Crystal; Symmetry; Case; Functional; Remark; Result; experiment
4H-ZnS; -; input structure: variant 2 in space group P63mc; PET-OMat-S (machine-learned potential); -; energy relative to the P63mc (form 1) phase 0.69 meV per atom; -
VNbO₄; P-4m2, #115; -; DFT-PBE; -; "density of electronic states g(E) within roughly 0.2 eV on either side of the Fermi level 0.237 states/eV per atom; spin polarization near the Fermi level 82.31 %"; -
Li₂TaNbO₆; R3, #146; -; GW (G₀W₀@PBE); -; computed Eg 5.06 eV; -
Sc₂PbZrO₆; Pmn2₁, #31; -; MACE-MPA-0 (machine-learned potential); -; B0 146 GPa; -
AlBN₂; Amm2, #38; under 1 GPa pressure; rev-vdW-DF2; -; "longest N bond length in the first coordination shell 1.560 Å; ΔV/V -2.656 %"; -
Cs₃La₃Si₂Br₄; Cc, #9; -; DFT-r2SCAN; -; computed Eg 0.88 eV; -
GaSiGe2; P2; -; DFT-r2SCAN; -; "density of electronic states g(E) within roughly 0.2 eV on either side of the Fermi level 0.329 states/eV per atom; average Fermi velocity 11.26 10⁵ m/s"; -
L12 Ni3Fe; Pm-3m; -; CHGNet 0.3.0 (machine-learned potential); -; "speed of sound (longitudinal, polycrystalline) 4.416 km s⁻¹; shear sound speed (polycrystalline) 2.129 km s⁻¹; Debye temperature derived from elastic moduli 321.1 K"; Ni3Fe (phase not stated): Debye temperature 400 K (calorimetric, approximate value, specific heat)
Sc5In2N7; I4/mmm; -; RPBE; doubtful: the gap is so narrow that the bands may be inverted; electron effective mass 0.24 m0; -
Al₃As₂Sb; P3m1, #156; -; DFT-PBE; without LO-TO splitting; highest Γ-point phonon frequency 358 cm-1; -
NaCO2; P21/c; +1% uniaxial strain along [010]; DFT (LDA); -; electron effective mass 2.66 m0; -
Ga₄Al₃As₆P; I-4m2, #119; -; GFN1-xTB (tight binding); -; "G_VRH 30.59 GPa; VRH-averaged elastic modulus E 78.52 GPa; elastic tensor component C11 107.7 GPa; elastic tensor component C12 27.99 GPa; elastic tensor component C13 46.70 GPa; elastic tensor component C33 85.80 GPa"; -
ScMnCo; Amm2, #38; (100)-plane biaxial strain: +2%, cell clamped out of plane; MACE-MPA-0 (machine-learned potential); -; "strain energy per atom 9.885 meV per atom; mean biaxial stress (tension positive) 5.276 GPa"; -
PtNi₃Ge₂Si₂; Pm, #6; under 1.5 GPa pressure; SevenNet-l3i5 (machine-learned potential); -; V/N 13.6 Å^3/atom; -
EuZnW₂O₈; P2/c, #13; -; PBE+U; -; magnetic moment per atom 0.58 μB per atom; -
Ta7Mn3B8; P6/mmm; -; DFT-PBE; -; "cell parameter a 8.285 Å; unit-cell edge length c 3.315 Å"; -